Computed values

[r2SCAN meta-GGA] h-boron nitride [P6₃/mmc], interstitial hydrogen atom paired with boron on the nitrogen site, at the measured lattice, charge +1, Cs symmetry, atom: the defect's H, with 2 B as neighbours: bond angle B-H-B = 92 degrees